* ordered Ga0.75Al0.25P (P-43m, #215), Li interstitial, chemically ordered alloy: DD-RSH-CAM + a hydrogenic model with r²SCAN's band mass (remark: a lower state may be missing; this method missed its lab check) ε(1+/0) − E_v 2.33 eV, E_c − ε(1+/0) 0.04 eV
* W_Ga defect near the interface between amorphous Al2O3 and the amorphous InGaZnO4 beneath it, 0.6 Å into the amorphous InGaZnO4 from interface 2, at a site bonded to 5 O, Fermi level at the VBM of amorphous InGaZnO4, against bcc W and α-Ga: HSE06 (remark: one site in one model; not converged with the cell's size; a hybrid's energy for a metal is a doubtful reference; not checked against measurements) formation energy (q = 0) 1.52 eV
* magnesium diffusion along the CSL heterointerface of Ru(0001) and Ti-terminated TiN(111), 16:13 lattice match, 13.9° rotation, strains of 0.3% and 0.3% in TiN: PBEsol (remark: the same calculation in r2SCAN missed its lab check; an idealized interface) Mg_Ru–V_Ru pair migration barrier along [2-1-10] 2.40 eV, Mg_Ru–V_Ru pair migration barrier along [01-10] 2.40 eV
* TaAl3 (I4/mmm), D022 structure, in uniaxial strain normal to (100), lateral lattice held: r²SCAN (remark: past the first instability in r2SCAN) minimum acoustic wave modulus ρv_min² (18% strain in tension) 1.6 GPa, minimum acoustic wave modulus ρv_min² (21% strain in tension) -6.0 GPa
* wurtzite Zn0.67Mg0.33O with In on 4.17% of the cation sites and compensating vacancies on 2.08% of the cation sites, stress-free, one quasi-random Zn29Mg16In2O48 cell, single domain: r²SCAN+rVV10 (remark: not checked against measurements) stress-form piezoelectric constant (e31) -0.59 C/m², stress-form piezoelectric constant (e15) -0.44 C/m², clamped-film piezoelectric coefficient e31,f -1.75 C/m²
* hydroxylated MgO(111), with 13.1 bridging OH per nm², C atom (in C5H7O2, which has no bond to the surface; bonded to O and 2 C; one of 2 alike) of reacted acetylacetone (enol) (split into C5H7O2 (with no bond to the surface) and H (on O)), coverage 1.09 per nm²: HSE06 ΔSCF on r²SCAN+rVV10 geometries (remark: other products may be lower; less sure, as electrons probably drifted into a level that the hole pulls down) binding energy E_b of the carbon 1s level with respect to the vacuum level of the surface without adsorbates (calibrated to one measured line) 290.35 eV
* InP (indium phosphide), Bi dopant on an In site, defect charge of +2: r²SCAN (remark: such values missed their lab check, which had only other elements; one k-point can split like atoms by about 0.3 eV) P 2p binding-energy shift from the defect-free crystal in the initial-state approximation (average of 4 atoms 2.6 Å from the defect center) 1.20 eV, In 3d binding-energy shift from the defect-free crystal in the initial-state approximation (average of 11 atoms 4.2 Å from the defect center) 0.55 eV
* gas-phase reaction Sn(CH3O)Cl + CH3OH → Sn(CH3O)2 + HCl: PW6B95-D3(BJ)//ωB97X-D3(BJ) heat of reaction ΔH at 298 K 71.5 kJ/mol
* a single Bi adatom on Pt(100): transition-state theory on PBEsol with r²SCAN+rVV10's prefactor (remark: the same calculation in r2SCAN+rVV10 missed its lab check on barriers) site-to-site jump frequency per path along the easiest direction at 25 °C 1.5e-06 s⁻¹, site-to-site jump frequency per path along the easiest direction at 100 °C 0.0063 s⁻¹, site-to-site jump frequency per path along the easiest direction at 250 °C 88 s⁻¹, site-to-site jump frequency per path along the easiest direction at 400 °C 17000 s⁻¹
* elementary step AlH(CH3)2* → AlH(CH3)* + CH3* on NiAl(110) (Al/Ni termination) precovered with 1.2 N,N'-diisopropylacetamidinate per nm², 1.64 nm² cell, iPr-amd: N,N'-diisopropylacetamidinate: optB88-vdW//rev-vdW-DF2 (remark: this method puts whole depositions too far uphill) reaction energy at infinite separation of the adsorbed species 0.37 eV
* amorphous ternary oxide containing gallium and zinc in a mole ratio of 1 to 1, O atom (bonded to 1 Ga and 3 Zn; 3.19 Å from the defect) at interstitial H (charge +1; as a hydroxyl; nearest metals Zn at 2.4 Å, Zn at 2.5 Å, Zn at 2.5 Å, Ga at 3.0 Å and Zn at 3.0 Å): r²SCAN (remark: such values missed their lab check; a learned potential made the glass) ¹⁷O NMR quadrupolar coupling parameter C_Q 1.44 MHz, EFG asymmetry parameter η 0.76
* Ti5Si3 (pentatitanium trisilicide) (P63/mcm, #193), vacancy-mediated migration of Y, occupying the Ti lattice site, associated with a missing Ti atom: RPBE on r²SCAN geometries (remark: not checked against measurements; an upper bound; activation energies built on it missed their lab check) activation energy for migration in the [001] direction 2.62 eV, upper bound on the 3D migration barrier 3.92 eV, energy of the highest solute–vacancy exchange transition state above the lowest-energy solute–vacancy pair 1.57 eV
* monoclinic ZrO2 (P21/c), Ta on Zr's site next to Y on Zr's site, charge +1, spin 1/2, about C1 symmetry, nucleus: O with 3 Zr at 2.07 to 2.18 Å, 2.68 Å from the atom with the most spin: HSE06 smallest-magnitude principal value of the ¹⁷O hyperfine tensor 0.44 MHz, ¹⁷O principal hyperfine coupling constant (middle by magnitude) 0.60 MHz, ¹⁷O A-tensor eigenvalue of largest magnitude -30.7 MHz, core correction A_1c to the ¹⁷O Fermi-contact hyperfine coupling 8.78 MHz
* oxidation of the Si–Ge bond in SiH3-GeH3 (a cluster model of SiGe) by aqueous H2O2 in the presence of NH3, 3 further explicit H2O molecules, [etchant] 1 M, preassociated, alternative path, multistep oxidation pathway: LC-ωPBE-D3(BJ)/SMD//B3LYP-D4 (remark: this method missed its lab check; the vibrations don't confirm a saddle; ωB97M-V's barriers for Ge and SiGe are far above those from measured etch rates) overall free-energy barrier ΔG‡ (25 °C, largest climb from the reactants or any earlier minimum) 130.4 kJ/mol
* interstitial H in amorphous In-Ti oxide (In:Ti = 5:1), charge 0, with H bonded to In at 2.05 Å, In at 2.29 Å, and 1.92 Å from the nearest O: r²SCAN (remark: a learned potential made the glass) Bader charge of H -0.13 e
* gas-phase reaction MoCp2 + Si(NH2)(OSiH3)3 → MoH(NHSi(OSiH3)3)Cp2, second reactant: a molecular model of an amino group on oxide; surface modeled: silicon oxynitride: r²SCAN-D4//ωB97X-D3(BJ) (remark: not checked against measurements) ΔH‡(298 K) relative to separated reactants on the triplet surface 107.0 kJ/mol